Within DFT-LDA, InGa2Sb3 (No. 36) is found to have a formation energy of -0.12 eV/atom.
Within r²SCAN, neutral Pt on the Ga site (site 2 of 3) in Ba2Pt3PdGa4 (No. 21) (30-atom supercell, elemental reference states) is found to have a formation energy of 0.54 eV.
Within r²SCAN+SOC, a neutral H interstitial in BaPt2Zn2 (I4/mmm) (25-atom cell, from the pure elements) (remark: doubtful: it includes the strain energy of another functional's geometry) is found to have a formation energy of -0.29 eV.
Within HSE, CuFeSb(11-20) surface (No. 160) (4.1 Å thick) is found to have a density of states within about 0.2 eV of the Fermi level of 0.162 states/eV per atom, a spin polarisation near the Fermi level of 47.43 % and a largest spin moment on one atom of 3.412 μB.
Within r²SCAN, an Al atom occupying a Hf lattice site in HfSi2 (No. 15) (1 of 10 replaced) is found to have a lattice constant a of 3.656 Å, a lattice constant b of 14.69 Å, a lattice constant c of 3.625 Å, a mean distance from the doped site to its 10 nearest neighbours of 2.768 Å and a change in volume per atom of 0.253 %.
Au4Sn2Bi3(010) surface (No. 12) (8.4 Å thick) was studied in GGA-PBEsol, where its density of states within about 0.2 eV of the Fermi level equals 0.455 states/eV per atom.
Within HSE, WAlO4(100) surface (No. 65) (12.7 Å thick) is found to have a density of states within about 0.2 eV of the Fermi level of 0.073 states/eV per atom.
Within HSE, a Sb atom occupying an As lattice site in Sc3AsS2 (No. 164) (1 of 4 replaced) is found to have a substitution energy of 1.53 eV.
Ba2N(10-11) surface (No. 166) (16.8 Å thick) was studied in r²SCAN, where its work function equals 2.04 eV.
Within HSE, Pt4Zn3Al (No. 69) is found to have a volume of 14.3 Å³/atom.
A neutral Ni vacancy defect in Ba2NiGe (No. 160) (28-site supercell) was studied in r²SCAN, where its density of states within about 0.4 eV of the Fermi level equals 0.834 states/eV per atom.
K2Na2HgAs2(11-20) surface (No. 166) (10.6 Å thick) was studied in DFT-LDA, where its ionization energy equals 3.40 eV.